Simulation summary

Q: What does r2SCAN meta-GGA give for CuPt-ordered InGaAs₂?
A: The volume is 25.6 Å³ per atom.

Q: What does DFT (PBEsol) give for KLaTi₂O₆ (potassium lanthanum titanium oxide) [Pmm2, #25]?
A: The a is 3.887 angstrom, the unit-cell edge length b is 7.804 angstrom, the unit-cell parameter c is 3.887 angstrom, the mass density is 5.207 g cm⁻³ and the average nearest-neighbor distance ⟨dNN⟩ is 2.087 angstrom.

Q: What does SevenNet-l3i5+D3(BJ) (machine-learned potential) give for SrPbTi₂O₆ (strontium lead titanium oxide) [Amm2, #38] (under biaxial strain of -3% in the (001) plane, other dimensions fixed)?
A: The energy difference ΔE with respect to the unstrained lattice is 29.61 meV atom⁻¹ and the mean in-plane stress σ∥ (positive = tensile) is -13.97 GPa.

Task: estimate the DFT (PBEsol) result for intermetallic LaNi₂Zn [P6₃/mmc, #194] (under biaxial strain of +2.4% in the (0001) plane, other dimensions fixed).
Answer: electronic DOS in a window of about ±0.4 eV centered on the Fermi energy 0.656 states/eV per atom, energy difference ΔE with respect to the unstrained lattice 12.87 meV atom⁻¹ and mean in-plane stress σ∥ (positive = tensile) 5.416 GPa

Q: What does PET-OMAD-S (machine-learned potential) give for intermetallic NiCu₂Zn [P4/mmm, #123] (under uniaxial strain of +3% in the [001] direction, other dimensions fixed)?
A: The energy difference ΔE with respect to the unstrained lattice is 6.475 meV atom⁻¹ and the σ (uniaxial, tension positive) is 5.908 GPa.

Task: estimate the DFT (PBE) result for intermetallic Zr₂CoAg [Amm2, #38] (-0.5% (010) biaxial strain).
Answer: volume 18.5 Å³ per atom

Q: What does HSE06@PBE give for a two-dimensional structure of SnS (tin sulfide) (keeping the PbS lattice)?
A: The electron affinity is 3.07 eV.

Q: What does DFT (PBE) give for Li₂TaNbS₆ (lithium tantalum niobium sulfide) [R3, #146] (+1% (0001) biaxial strain)?
A: The volume is 19.7 Å³ per atom.

Task: estimate the SevenNet-0 (machine-learned potential) result for Sn₂NO [R-3m, #166].
Answer: heat of formation -0.05 eV per atom

Q: What does DFT (PBEsol) give for PbZnSSe [Pmm2]?
A: The calculated minimum direct band gap is 1.328 eV.

Q: What does PBE+D3(BJ) give for Se [C2/m, #12]?
A: The shortest Se nearest-neighbor distance is 2.651 angstrom.

Q: What does LAK give for MoCrO₆ (molybdenum chromium oxide) [Amm2, #38] (under biaxial strain of +1.5% in the (001) plane, other dimensions fixed)?
A: The electron effective mass is 0.96 mₑ.